DFT results

HSE06 run on K3TaSeTe3 (space group R3m), uniaxially strained by +2.4% along [1-100], zero transverse strain finished: avg. NN distance rNN = 2.821 angstrom, minimum distance from K to its nearest neighbors = 3.307 angstrom, longest K–neighbour distance in the first coordination sphere = 3.683 angstrom
PBEsol run on Ba3S2Se (space group P-3m1), cell parameters taken from Pb3S2Se finished: avg. NN distance rNN = 2.971 angstrom, average distance from the Ba site to its 6 nearest neighbors = 2.984 angstrom
r²SCAN run on TiAgCu (space group I4mm), cell parameters taken from ZrAgCu finished: avg. NN distance rNN = 2.779 angstrom, average distance from the Ti site to its 10 nearest neighbors = 2.853 angstrom
PBEsol run on Ge2Sn (space group P4/nmm), cell parameters taken from Ni2Sn finished: avg. NN distance rNN = 2.436 angstrom, average first-shell bond length around the Ge site = 2.592 angstrom
HSE06 run on spinel Ge3N4, uniaxially strained by +2% along [001], zero transverse strain finished: avg. NN distance rNN = 1.927 angstrom, minimum distance from Ge to its nearest neighbors = 1.903 angstrom, longest Ge–neighbour distance in the first coordination sphere = 2.015 angstrom
r²SCAN run on NiW3B4 (space group Cm), [100]–[010] shear strain: +3.6% finished: avg. NN distance rNN = 2.017 angstrom, minimum distance from W to its nearest neighbors = 2.242 angstrom, longest W–neighbour distance in the first coordination sphere = 2.418 angstrom
r²SCAN run on Ba2Ta2O7 (space group Imma), [001]–[010] shear strain: +2.4% finished: avg. NN distance rNN = 2.079 angstrom, minimum distance from Ta to its nearest neighbors = 1.931 angstrom, longest Ta–neighbour distance in the first coordination sphere = 2.045 angstrom
r²SCAN run on AgLaPt (space group P4/nmm), cell parameters taken from MgLaPt finished: avg. NN distance rNN = 3.009 angstrom, average distance from the Ag site to its 8 nearest neighbors = 2.998 angstrom
r²SCAN run on InAl3PAs3 (space group Pmm2), uniaxially strained by -3% along [010], zero transverse strain finished: avg. NN distance rNN = 2.429 angstrom, minimum distance from As to its nearest neighbors = 2.419 angstrom, longest As–neighbour distance in the first coordination sphere = 2.585 angstrom
r²SCAN run on Zn3MoN4 (space group Pmn21), -3% biaxial strain in the (001) plane, other dimensions held finished: avg. NN distance rNN = 1.894 angstrom, minimum distance from Mo to its nearest neighbors = 1.842 angstrom, longest Mo–neighbour distance in the first coordination sphere = 1.855 angstrom
HSE06 run on K2CaH3F (space group Immm), +1% biaxial strain in (001), no Poisson relaxation finished: avg. NN distance rNN = 2.374 angstrom, minimum distance from H to its nearest neighbors = 2.226 angstrom, longest H–neighbour distance in the first coordination sphere = 2.292 angstrom
HSE06 run on LiAgGa2S4 (space group I-42m), +2.4% biaxial strain in (001), no Poisson relaxation finished: avg. NN distance rNN = 2.377 angstrom, minimum distance from Ag to its nearest neighbors = 2.575 angstrom, longest Ag–neighbour distance in the first coordination sphere = 2.575 angstrom
r²SCAN run on Li2MgSnS4 (space group P2/m), cell parameters taken from Li2MgSnSe4 finished: avg. NN distance rNN = 2.664 angstrom, average distance from the S site to its 6 nearest neighbors = 2.764 angstrom
HSE06 run on Na2V2Br5Cl (space group Amm2) (remark: not the ground state) finished: avg. NN distance rNN = 2.652 angstrom
r²SCAN run on AuSn2 (space group Pnnm), +4.5% biaxial strain in (010), no Poisson relaxation finished: avg. NN distance rNN = 2.824 angstrom, minimum distance from Au to its nearest neighbors = 2.824 angstrom, longest Au–neighbour distance in the first coordination sphere = 2.825 angstrom
PBEsol run on Li2BaCaSb2 (space group P-3m1), cell parameters taken from Li2BaCaAs2 finished: avg. NN distance rNN = 2.808 angstrom, average distance from the Sb site to its 3 nearest neighbors = 2.638 angstrom
r²SCAN run on In3Ga2AsSb4 (space group R3m), -2.25% uniaxial strain along [0001], other dimensions held finished: avg. NN distance rNN = 2.647 angstrom, minimum distance from In to its nearest neighbors = 2.686 angstrom, longest In–neighbour distance in the first coordination sphere = 2.807 angstrom
r²SCAN run on Pb2AlNbO6 (space group Fm-3m), [001]–[110] shear strain: +3.6% finished: avg. NN distance rNN = 2.095 angstrom, minimum distance from Pb to its nearest neighbors = 2.726 angstrom, longest Pb–neighbour distance in the first coordination sphere = 2.827 angstrom
r²SCAN run on Ta2WMoC4 (space group P3m1), cell parameters taken from Ta2WMoN4 finished: avg. NN distance rNN = 2.181 angstrom, average distance from the C site to its 6 nearest neighbors = 2.204 angstrom
r²SCAN run on SrCuGe3 (space group I4mm), cell parameters taken from SrPtGe3 finished: avg. NN distance rNN = 2.668 angstrom, average distance from the Cu site to its 5 nearest neighbors = 2.505 angstrom
r²SCAN run on Sc3PdN (space group I4/mcm), cell parameters taken from Sc3PdO finished: avg. NN distance rNN = 2.319 angstrom, average distance from the N site to its 6 nearest neighbors = 2.207 angstrom
r²SCAN run on WGa2 (space group Cmcm), cell parameters taken from WAl2 finished: avg. NN distance rNN = 2.602 angstrom, average distance from the Ga site to its 12 nearest neighbors = 2.795 angstrom
r²SCAN run on Hg3S2Se (space group C2/c), cell parameters taken from Pb3S2Se finished: avg. NN distance rNN = 2.462 angstrom, average distance from the Hg site to its 6 nearest neighbors = 3.107 angstrom
r2SCAN+D3(BJ) run on ZrS2 (space group R-3m), +2% biaxial strain in (0001), no Poisson relaxation finished: avg. NN distance rNN = 2.580 angstrom, minimum distance from Zr to its nearest neighbors = 2.580 angstrom, longest Zr–neighbour distance in the first coordination sphere = 2.580 angstrom
r²SCAN run on PbCdSnSe3 (space group P3m1), cell parameters taken from PbCdSnS3 finished: avg. NN distance rNN = 2.842 angstrom, average distance from the Se site to its 6 nearest neighbors = 2.878 angstrom
r²SCAN run on Ge5C3 (space group R3m), cell parameters taken from Si5C3 finished: avg. NN distance rNN = 1.875 angstrom, average first-shell bond length around the Ge site = 2.037 angstrom
PBEsol run on CoBi (space group P63/mmc), cell parameters taken from CoSb finished: avg. NN distance rNN = 2.551 angstrom, average distance from the Bi site to its 6 nearest neighbors = 2.551 angstrom
r²SCAN run on ZnTe, [110]–[001] shear strain: +4.5% finished: avg. NN distance rNN = 2.629 angstrom, minimum distance from Zn to its nearest neighbors = 2.629 angstrom, longest Zn–neighbour distance in the first coordination sphere = 2.669 angstrom
r²SCAN run on Cu2CdSnSeTe3 (space group Cm), uniaxially strained by +3% along [010], zero transverse strain finished: avg. NN distance rNN = 2.574 angstrom, minimum distance from Se to its nearest neighbors = 2.473 angstrom, longest Se–neighbour distance in the first coordination sphere = 2.709 angstrom
r²SCAN run on K2TeO4 (space group I4/mmm), cell parameters taken from Rb2TeO4 finished: avg. NN distance rNN = 2.182 angstrom, average distance from the K site to its 9 nearest neighbors = 2.899 angstrom
r²SCAN run on TaAu (space group P4/nmm), +2.4% uniaxial strain along [100], other dimensions held finished: avg. NN distance rNN = 2.876 angstrom, minimum distance from Au to its nearest neighbors = 2.876 angstrom, longest Au–neighbour distance in the first coordination sphere = 3.031 angstrom
r²SCAN run on Cs2ZnCl2Br2 (space group I4/mmm), cell parameters taken from Cs2CdCl2Br2 finished: avg. NN distance rNN = 2.843 angstrom, average distance from the Zn site to its 6 nearest neighbors = 2.614 angstrom